Calculated properties

When FeCoAl (I4mm) (on the lattice of FeCoGa) is calculated with WC, the calculated energy band gap is 0.0 eV. When C28H30O2S2 (P-1) (under an applied pressure of 2 GPa) is calculated with r²SCAN+rVV10, the calculated energy band gap is 0.7 eV. When C12H28NiP2Se4 (P2_1/c) (under an applied pressure of 6 GPa) is calculated with DD-RSH-CAM, the calculated energy band gap is 5.1 eV. We ran evGW@r²SCAN on CdB2O4 (cadmium metaborate) (I4/m) (uniaxial [001] strain of -1.2%) and found that its calculated energy band gap is 5.6 eV. We ran HSE06 hybrid DFT on Gd2Pt5Si2 (P4/mmm) and found that its calculated energy band gap is 0.0 eV. We ran DFT-LDA on C30H20 (P-1) and found that its calculated energy band gap is 1.5 eV. When LaLiTiO4 (P4/nmm) (under an applied pressure of 9 GPa) is calculated with DFT (PBEsol), the calculated energy band gap is 2.8 eV. When MgCu5S5Se (P3m1) ((0001)-plane biaxial strain: +1.5%, cell clamped out of plane) is calculated with HSE06 hybrid DFT, the calculated energy band gap is 0.0 eV.